We ran r2SCAN meta-GGA on Sr2Au6Ga3 in #167 and found that its electronic DOS in a window of about ±0.4 eV centered on the Fermi energy is 0.315 states/eV per atom.
When a neutral vacant Na site (VNa) in KNa2Ag3P2 in #166 (32-atom cell, from the pure elements) is calculated with r2SCAN+D3(BJ)+SOC, the formation energy E_f is 2.1 eV.
We ran GGA-PBEsol on the MnFe3Co3 (11-20) surface in #160 (3.7 Å film) (remark: doubtful) and found that its work function is 4.2 eV.
When the (100) surface of SrScP in P4/nmm (4.2 Å film) is calculated with GGA-PBEsol, the computed energy band gap is 0.0 eV.
We ran PBEsol+DMFT on FeCo7Ni2 in #156 and found that its long-time d-shell moment in the paramagnet (maximum over sites) is 1.494 μB and its largest instantaneous d-shell moment m_inst is 2.256 μB.
We ran DFT-LDA on As substituting for Sc in ScAlO3 perovskite in Pnma (1 in 8) (remark: doubtful: it includes the strain energy of another functional's geometry) and found that its substitution energy E_sub is 7.5 eV.
We ran HSE06 hybrid DFT on substitutional Bi on the Pt site (BiPt) in Rb2PtTe2 in #12 (1 in 7) and found that its computed largest spacing between adjacent energy levels near the Fermi level is 0.862 eV, its computed highest occupied to lowest unoccupied eigenvalue gap is 0.722 eV, its total magnetization of the cell is 1 μB and its maximum local spin moment is 0.358 μB.
We ran HSE06 hybrid DFT on Mo2CoRh5 in #38 (remark: doubtful: it includes the strain energy of another functional's geometry) and found that its enthalpy of formation is -0.3 eV atom⁻¹.
When the PdNi2Zn3 (110) surface in #123 (5.9 Å film) is calculated with GAM, the work function is 4.3 eV.
We ran rVV10 on a neutral Cu vacancy in CuSO3 in C2/m (30-atom cell) and found that its mean outward NN displacement Δr around the defect is 0.129 Å and its displacement d_max of the most displaced host atom is 0.389 Å.
We ran N12 on a substitutional As impurity (AsCu) in copper (1 in 27) (remark: doubtful) and found that its electronic DOS in a window of about ±0.4 eV centered on the Fermi energy is 0.298 states/eV per atom.
We ran DFT-LDA on substitutional Al on the B site (AlB) in a sheet of AgBSe2 (1 in 8) (remark: doubtful) and found that its IP is 5.6 eV.
When La2Cu2Al3Ga3 in #5 is calculated with MACE-MPA-0 (machine-learned potential), the Voigt–Reuss–Hill shear modulus is 49.62 GPa, the VRH Young's modulus is 121.8 GPa, the maximum zone-centre phonon frequency ω_max of the modelled cell is 293.3 cm^-1, the E_mix (ref. LaCuGa3 and LaCuAl3, both I4mm) is -28.68 meV atom⁻¹, the Poisson's ratio (Voigt–Reuss–Hill average) is 0.227 and the polycrystalline P-wave velocity is 4.876 km/s.
When the sodium carbide (010) surface in #71 (16.2 Å film) is calculated with HSE06 hybrid DFT, the E_surf is 0.5 J/m².
We ran DFT-LDA on a neutral vacant Ga site (VGa) (site 2 of 8) in Ga8Se3S5 in #1 (32-atom cell) (remark: doubtful) and found that its total magnetization of the cell is 0.254 μB and its maximum local spin moment is 0.040 μB.
When P substituting for Sn in ZnSnSb2 in I-42d (1 in 8) is calculated with HSE06 hybrid DFT, the computed highest occupied to lowest unoccupied eigenvalue gap is 0.000 eV.
We ran GGA-PBEsol on ZrCo2As2 in P4/nmm and found that its average volume per atom is 14 A^3/atom.
When the Zn2CdO3 (100) surface in #36 (10.1 Å film) is calculated with HSE06@PBE, the computed energy band gap is 2.4 eV.
We ran PET-OMat-S (machine-learned potential) on the Pd5Cu4 (110) surface in #139 (11.4 Å film) and found that its E_surf is 1.5 J/m².
We ran GGA-PBEsol on the ZrNbSi (010) surface in #62 (7.2 Å film) and found that its computed energy band gap is 0.0 eV.
When substitutional Al on the Si site (AlSi) (site 1 of 4) in SnSi4Ge5 in #160 (1 in 16) is calculated with GGA-PBEsol, the electronic DOS in a window of about ±0.4 eV centered on the Fermi energy is 0.091 states/eV per atom.
We ran MEAM (force field) on Mn2Fe2Co3 in Imm2 and found that its Voigt–Reuss–Hill shear modulus is 62.19 GPa, its VRH Young's modulus is 167.0 GPa, its Poisson's ratio (Voigt–Reuss–Hill average) is 0.343, its polycrystalline P-wave velocity is 5.644 km/s, its transverse elastic wave velocity in the polycrystal is 2.760 km/s and its Debye temperature Θ_D from the average sound velocity is 408.0 K.
When MoZnInF6 in P312 is calculated with HSE06 hybrid DFT, the net magnetic moment μ is 0.3 μ_B/atom.
When PrAlO3 in Pm-3m is calculated with r2SCAN meta-GGA, the maximum local spin moment is 1.842 μB.
We ran r2SCAN+rVV10 on PbCdI4 in C2/m and found that its conduction-band effective mass is 0.41 mₑ.
When VRh2Pt in #40 is calculated with MS1 (remark: doubtful: it includes the strain energy of another functional's geometry), the enthalpy of formation is -0.5 eV atom⁻¹.
We ran SG4 on PtNi3GeSi3 in #146 (remark: doubtful: the average over energy may be far from the value at the Fermi level itself, and can even change the other way) and found that its electronic DOS in a window of about ±0.4 eV centered on the Fermi energy is 0.404 states/eV per atom.
When neutral Xe in an interstitial position (Xe_i) in La6P3As2Bi in #12 (36-atom cell, from the pure elements) is calculated with GGA-PBEsol, the formation energy E_f is 4.5 eV.
When substitutional Ni on the In site (NiIn) in wolframite indium tantalate in #13 (1 in 4) is calculated with r2SCAN meta-GGA, the total magnetization of the cell is 3 μB and the maximum local spin moment is 2.013 μB.
We ran DFT-LDA on the (11-20) surface of GaAlBi2 in R3m (11.2 Å film) and found that its IP is 4.3 eV.
We ran PET-MAD-S 1.6 (machine-learned potential) on Ca4PbTe5 in #139 and found that its enthalpy of formation is -1.6 eV atom⁻¹.
When a (11-20) slab of potassium hexafluoroplatinate(V) (about 7 Å thick, with Cl for the outermost F) is calculated with r2SCAN meta-GGA, the work function is 7.3 eV.